RPBE on r2SCAN+rVV10 geometries predicts that a short-circuited Ir(111)/Hf0.5Zr0.5O2(111)/Ir(111) capacitor with the film in the ferroelectric Pca2_1 phase (6 cation planes thick, ordered alloy, fcc Ir strained to fit the film, abrupt single-domain model, polarization counted from cubic fluorite, with 1 O added for each outermost cation at its top interface, polarized away from the top interface) (remark: not checked against measurements; includes any change in the interface's reconstruction) has an energy change from the stoichiometric interface (relative to O2 at 0 K, uncorrected) of -0.64 eV per O added.
RPBE on r2SCAN+rVV10 geometries gives a short-circuited TiN(111)/Hf0.5Zr0.5O2(001)/TiN(111) capacitor with a polar Pca2_1 film and N-terminated electrodes (8 cation planes thick, ordered alloy, rock-salt TiN strained to fit the film, abrupt single-domain model, polarization counted from cubic fluorite, with 1 O added for each outermost cation at its top interface, polarized away from the top interface) (remark: not checked against measurements; an electrode reconstructed; an electrode reconstructed in the reference capacitor; includes any change in the interface's reconstruction) an energy change from the stoichiometric interface (relative to O2 at 0 K, uncorrected) of -2.23 eV per O added.
r2SCAN+rVV10 predicts that a shorted FeCAP made of (111)-oriented Pca21 HfO2 and Ru(0001) electrodes (6 cation planes thick, hcp Ru strained to fit the film, abrupt single-domain model, polarization counted from cubic fluorite, with 1 O added for each outermost cation at its top interface, polarized toward the top interface) (remark: not checked against measurements; includes any change in the interface's reconstruction) has an energy change from the stoichiometric interface (relative to O2 at 0 K, uncorrected) of -2.77 eV per O added.
PBEsol with a finer k-mesh on r2SCAN+rVV10 geometries gives a shorted FeCAP made of (111)-oriented Pca21 ZrO2 and Ru(0001) electrodes (6 cation planes thick, hcp Ru strained to fit the film, abrupt single-domain model, polarization counted from cubic fluorite, with 1 O added for each outermost cation at its top interface, polarized away from the top interface) (remark: not checked against measurements; includes any change in the interface's reconstruction) an energy change from the stoichiometric interface (relative to O2 at 0 K, uncorrected) of -2.27 eV per O added.
LDA on r2SCAN+rVV10 geometries predicts that a shorted FeCAP made of (001)-oriented Pca21 HfO2 and Mo(110) electrodes (8 cation planes thick, bcc Mo strained to fit the film, abrupt single-domain model, polarization counted from cubic fluorite, with 1 O added for each outermost cation at its top interface, polarized away from the top interface) (remark: not checked against measurements; an energy is sensitive to the k-mesh; includes any change in the interface's reconstruction) has an energy change from the stoichiometric interface (relative to O2 at 0 K, uncorrected) of -4.25 eV per O added.
PBEsol with a finer k-mesh on r2SCAN+rVV10 geometries predicts that a shorted MIM capacitor with a wurtzite Al0.67Sc0.33N(0001) dielectric and Mo(110) electrodes (8 cation planes thick, ordered alloy with zigzag chains of the rarer cation, bcc Mo strained to fit the film, single domain, with 1/3 O added for each outermost cation at its top interface, polarized toward the top interface) (remark: not checked against measurements; an interface reacted; includes any change in the interface's reconstruction) has an energy change from the stoichiometric interface (relative to O2 at 0 K, uncorrected) of -4.31 eV per O added.